{"compound": "o-HfO2", "space_group": "Pca21", "system": "Sc substituting for Hf (Sc_Hf), charge +1, spin 1, about C1 symmetry, nucleus: Hf with 7 O at 2.02 to 2.25 Å, 2.25 Å from the atom with the most spin", "method": "HSE06", "remark": "a lower, rearranged state exists; the electron may be partly the host's own; the isotropic part lacks core polarization", "¹⁷⁷Hf principal hyperfine coupling constant (smallest in magnitude) [MHz]": -6.76, "¹⁷⁷Hf principal hyperfine coupling constant (middle by magnitude) [MHz]": -7.53, "largest-magnitude principal value of the ¹⁷⁷Hf hyperfine tensor [MHz]": -8.18}
{"compound": "regular Hf-O bond near the interface of an amorphous HfO2 film on monolayer MoS2", "system": "1.6 Å into the amorphous HfO2 from interface 1, total charge 0, reaction: Hf-O + H2 → Hf-H + H-O", "method": "r²SCAN+rVV10", "remark": "one path at one site in one model; only H's modes are counted; not checked against measurements", "ZPE correction to the forward barrier (H) [eV]": -0.100, "ΔZPE of the forward barrier for D [eV]": -0.071, "zero-point energy correction to the reverse barrier for hydrogen [eV]": -0.092, "ZPVE correction to the reverse reaction barrier with D [eV]": -0.065, "ZPE correction to the reaction energy (H) [eV]": -0.008, "difference in zero-point energy between products and reactants, with deuterium [eV]": -0.006}